Computed values

[GLLB-SC] MoSeTe (space group P-6m2): m_e* = 0.68 m0
[PBE+D4] InAl2Sb2As (space group P3m1): m_e* = 0.04 m0
[DFT-PBE] rhombohedral Y4CdAs4S (space group R3m, No. 160), uniaxial ε_[0001] = +2%, ε_⊥ = 0: m_e* = 0.35 m0
[WC] rhombohedral InAlO3 (space group R3m, No. 160): m_e* = 0.26 m0
[DFT (r2SCAN)] β-TaNO (space group P21/c), -3.6% uniaxial strain along [001]: m_e* = 0.92 m0
[DFT-PBE] tetragonal GeSi4C5 (space group I-4m2, No. 119), +1.6% equibiaxial strain in (001): m_e* = 0.34 m0
[DFT-PBEsol] monoclinic Zn2Ge2AsP3 (space group C2, No. 5), external pressure of 3 GPa: m_e* = 0.36 m0
[DFT-PBE] orthorhombic La3Si2N3O4 (space group Immm, No. 71), +2.25% biaxial strain parallel to (001), zero out-of-plane strain: m_e* = 0.48 m0
[MS2] monoclinic GaAl7As4Sb4 (space group Cm, No. 8), +1.5% equibiaxial strain in (100): m_e* = 0.15 m0
[GLLB-SC] monoclinic W4S7Te (space group Cm, No. 8), uniaxially strained by +1.6% along [100]: m_e* = 0.64 m0
[DFT-PBE] monoclinic Sc4Ga3AlN8 (space group Pm, No. 6): m_e* = 0.35 m0
[DFT-PBE] Sc5InN6 (space group C2/m), +1.6% biaxial strain in the (001) plane, other dimensions held: m_e* = 0.46 m0
[DFT (r2SCAN)] rhombohedral Sr3V2O8 (space group R-3m, No. 166): m_e* = 2.19 m0
[DFT-PBEsol] tetragonal Pb2HfTiO6 (space group I4mm, No. 107), external pressure of 7.5 GPa (remark: doubtful): m_e* = 0.78 m0
[DFT (r2SCAN)] tetragonal Hf3ZrO8 (space group P-4m2, No. 115): m_e* = 1.07 m0
[DFT-PBEsol] CuIn2Se3Br (space group P1): m_e* = 0.15 m0